With DFT (PBE), we obtain for LiI [P63/mmc] a mean electron mass of 0.30 electron masses.